DFT results

Compound  Symmetry  Method  Result  measured
NaAcS2 (sodium actinium sulfide)  R-3m, #166  r2SCAN+rVV10  mass per unit volume 4.84 g/cm³; E_hull (compound itself excluded from the hull) 6 meV atom⁻¹; cohesive energy per atom 4.89 eV atom⁻¹  -
Ti-Zn-Sn compound Ti6ZnSn  Pm-3, #200  r²SCAN  mass per unit volume 5.73 g/cm³; E_hull (compound itself excluded from the hull) 35 meV atom⁻¹; cohesive energy per atom 4.31 eV atom⁻¹; DOS at E_F 1.06 per eV per atom  -
CsAuTe (cesium gold telluride)  Pmma, #51  r2SCAN+rVV10  mass per unit volume 6.51 g/cm³; E_hull (compound itself excluded from the hull) -57 meV atom⁻¹; cohesive energy per atom 3.16 eV atom⁻¹  -
Ga3CuP2Se2  P-4m2, #115  r²SCAN  mass per unit volume 4.87 g/cm³; E_hull (compound itself excluded from the hull) 8 meV atom⁻¹; cohesive energy per atom 3.57 eV atom⁻¹  -
MnRuAs (manganese ruthenium arsenide)  P-62m, #189  r²SCAN  mass per unit volume 8.66 g/cm³; E_hull (compound itself excluded from the hull) -73 meV atom⁻¹; cohesive energy per atom 4.52 eV atom⁻¹; DOS at E_F 0.20 per eV per atom  -
La2Rh6B (lanthanum rhodium boride)  Fm-3m, #225  r²SCAN  mass per unit volume 10.33 g/cm³; E_hull (compound itself excluded from the hull) 34 meV atom⁻¹; cohesive energy per atom 5.81 eV atom⁻¹; DOS at E_F 0.81 per eV per atom  -
Th-Sn compound ThSn  Fm-3m, #225  r²SCAN  mass per unit volume 8.79 g/cm³; cohesive energy per atom 5.23 eV atom⁻¹; DOS at E_F 0.27 per eV per atom  -
Al2SbAs  I-42d, #122  r2SCAN+rVV10  mass per unit volume 4.04 g/cm³; E_hull (compound itself excluded from the hull) 18 meV atom⁻¹; cohesive energy per atom 3.74 eV atom⁻¹  -
Dy7AlS5 (dysprosium aluminum sulfide)  Cmcm, #63  r²SCAN  mass per unit volume 7.49 g/cm³; E_hull (compound itself excluded from the hull) 1 meV atom⁻¹; DOS at E_F 0.52 per eV per atom  -
Ba-Mg-Au compound BaMg4Au  Pmma, #51  r²SCAN  mass per unit volume 4.41 g/cm³; E_hull (compound itself excluded from the hull) 15 meV atom⁻¹; cohesive energy per atom 2.37 eV atom⁻¹; DOS at E_F 0.63 per eV per atom  -
GaInAsP  R3m, #160  r2SCAN+rVV10  mass per unit volume 5.03 g/cm³; E_hull (compound itself excluded from the hull) 88 meV atom⁻¹; cohesive energy per atom 3.42 eV atom⁻¹  -
Ti4NbC4  I4/m  r²SCAN  mass per unit volume 5.34 g/cm³; E_hull (compound itself excluded from the hull) 41 meV atom⁻¹; cohesive energy per atom 7.06 eV atom⁻¹; DOS at E_F 0.42 per eV per atom  -
β-K2SO4-type caesium selenate  -  r²SCAN  mass per unit volume 4.44 g/cm³; E_hull (compound itself excluded from the hull) -179 meV atom⁻¹; cohesive energy per atom 3.74 eV atom⁻¹  density 4.4528 g/cm³ (293 K)
Sr2GaGeN  P21/m  r²SCAN  mass per unit volume 4.71 g/cm³; E_hull (compound itself excluded from the hull) -57 meV atom⁻¹; cohesive energy per atom 3.83 eV atom⁻¹  -
Sr-Mg-Al compound Sr3Mg2Al9  Immm, #71  HSEsol  mass per unit volume 2.94 g/cm³; E_hull (compound itself excluded from the hull) 24 meV atom⁻¹  -
Mg2SeS  R-3m, #166  r²SCAN  mass per unit volume 3.48 g/cm³; E_hull (compound itself excluded from the hull) 19 meV atom⁻¹; cohesive energy per atom 3.78 eV atom⁻¹  -
MnNiSi (manganese nickel silicide)  Pnma, #62  r²SCAN  mass per unit volume 6.56 g/cm³; E_hull (compound itself excluded from the hull) -70 meV atom⁻¹; cohesive energy per atom 4.71 eV atom⁻¹; DOS at E_F 0.24 per eV per atom  -
Fe-Rh compound Fe13Rh3  P4/mmm, #123  r²SCAN  mass per unit volume 8.68 g/cm³; E_hull (compound itself excluded from the hull) 5 meV atom⁻¹; cohesive energy per atom 4.93 eV atom⁻¹; DOS at E_F 0.39 per eV per atom  -
ScFe4Ge2  P42/mnm  r²SCAN  mass per unit volume 6.91 g/cm³; E_hull (compound itself excluded from the hull) 74 meV atom⁻¹; cohesive energy per atom 4.58 eV atom⁻¹; DOS at E_F 0.62 per eV per atom  -
Ti-Zn-Al compound Ti3Zn2Al2  Cmmm, #65  PBEsol  mass per unit volume 5.12 g/cm³; E_hull (compound itself excluded from the hull) 3 meV atom⁻¹; DOS at E_F 0.94 per eV per atom  -
hexagonal manganese monoantimonide  -  r²SCAN  mass per unit volume 6.77 g/cm³; E_hull (compound itself excluded from the hull) -36 meV atom⁻¹; cohesive energy per atom 3.11 eV atom⁻¹; DOS at E_F 0.41 per eV per atom  density 6.71 g/cm³ (hexagonal)
CaCdTe2 (calcium cadmium telluride)  I-42d, #122  r2SCAN+rVV10  mass per unit volume 4.34 g/cm³; E_hull (compound itself excluded from the hull) 192 meV atom⁻¹; cohesive energy per atom 3.17 eV atom⁻¹  -
Li2WTcO6 (lithium tungsten technetium oxide)  R3, #146  r2SCAN+U  mass per unit volume 6.44 g/cm³  -
niobium tin carbide MAX phase  -  r²SCAN  mass per unit volume 8.26 g/cm³; E_hull (compound itself excluded from the hull) -34 meV atom⁻¹; cohesive energy per atom 6.40 eV atom⁻¹; DOS at E_F 0.41 per eV per atom  density 8.4 g/cm³
Ti4GeN2  Cmcm, #63  r²SCAN  mass per unit volume 5.63 g/cm³; E_hull (compound itself excluded from the hull) 46 meV atom⁻¹; cohesive energy per atom 6.01 eV atom⁻¹; DOS at E_F 0.46 per eV per atom  -
Cu9S5 (copper sulfide)  R-3m, #166  r2SCAN+rVV10  mass per unit volume 5.99 g/cm³; E_hull (compound itself excluded from the hull) 71 meV atom⁻¹; cohesive energy per atom 3.92 eV atom⁻¹; DOS at E_F 0.33 per eV per atom  Cu9S5 (digenite): density 5.6 g/cm³
rock-salt thorium(IV) carbide  -  r²SCAN  mass per unit volume 10.51 g/cm³; cohesive energy per atom 7.19 eV atom⁻¹; DOS at E_F 0.395 per eV per atom  density 10.67 g/cm³ (NaCl type, X-ray density), cohesive energy 7.35 eV per atom (cubic, atomization energy from thermochemical data at 298 K)
MnP-type rhodium monosilicide  -  r2SCAN+rVV10  mass per unit volume 8.02 g/cm³; cohesive energy per atom 6.17 eV atom⁻¹; DOS at E_F 0.261 per eV per atom  density 8.071 g/cm³ (MnP type, X-ray density)
CaCo2B2 (calcium cobalt boride)  I4/mmm, #139  r²SCAN  mass per unit volume 4.82 g/cm³; E_hull (compound itself excluded from the hull) -15 meV atom⁻¹; cohesive energy per atom 5.13 eV atom⁻¹; DOS at E_F 0.16 per eV per atom  -
Cs2MoI6  Fm-3m  r2SCAN+rVV10  mass per unit volume 5.03 g/cm³; E_hull (compound itself excluded from the hull) 8 meV atom⁻¹; cohesive energy per atom 2.78 eV atom⁻¹; DOS at E_F 0.73 per eV per atom  -
C4H4N8  P21/c  r²SCAN  mass per unit volume 1.62 g/cm³; E_hull (compound itself excluded from the hull) 457 meV atom⁻¹; cohesive energy per atom 4.55 eV atom⁻¹  -
argyrodite Li6O5PBr  -  r²SCAN  mass per unit volume 2.73 g/cm³; E_hull (compound itself excluded from the hull) -2 meV atom⁻¹; cohesive energy per atom 4.50 eV atom⁻¹  -